Computed values

Crystal	Case	Functional	Remark	Most stable charge state from the VBM to the CBM of 4H-SiC [e]
B_Si–H complex near the interface between SiO2 and the polar faces of 4H-SiC	4H-SiC(0001) Si-face/SiO2, interface no. 1, 3.7 Å on the semiconductor side	HSE06	one site in one model; shallow levels aren't counted	0.00